| crystal | system | functional | remark | result |
|---|---|---|---|---|
| Si(111) with every top Si atom bearing a single H | etch step (*Si)2SiCl2 + HCl(g) → (*Si)SiCl3 + *SiH (HCl breaking the Si-Si back bond; once the site has reacted with 1 HCl), cell area 1.15 nm² | transition-state theory on HSE06-D3(BJ)//r²SCAN+rVV10 | r2SCAN+rVV10 missed its lab check on barriers | lg(r/s⁻¹) per free surface site at 25 °C, starting from the gas at a pressure of 1 Torr -24.3; lg(r/s⁻¹) per free surface site at 250 °C, starting from the gas at a pressure of 1 Torr -12.7; lg(r/s⁻¹) per free surface site at 600 °C, starting from the gas at a pressure of 1 Torr -6.3; lg(k/s⁻¹) at 25 °C, reactant already adsorbed -18.8; lg(k/s⁻¹) at 250 °C, reactant already adsorbed -5.7 |
| hydroxylated α-cristobalite SiO2(101) with 4.9 single silanols per nm² | reaction O-SiMe3* + H → O-SiMe2* + CH4 (ligand's removal by a hydrogen atom; following O-H* + SiMe3(NMe2) → O-SiMe3* + HNMe2; the grafted Si is bonded to one O of the surface), surface supercell of 1.63 nm² | transition-state theory on HSE06-D3(BJ)//r²SCAN+rVV10 | not checked against measurements; a lower path may exist | log rate (base 10, s⁻¹ per free site) with the gas at 1 Torr as the initial state, at 100 °C -10.0; log rate (base 10, s⁻¹ per free site) with the gas at 1 Torr as the initial state, at 200 °C -6.9; log rate (base 10, s⁻¹ per free site) with the gas at 1 Torr as the initial state, at 300 °C -4.9; log rate (base 10, s⁻¹ per free site) with the gas at 1 Torr as the initial state, at 400 °C -3.5 |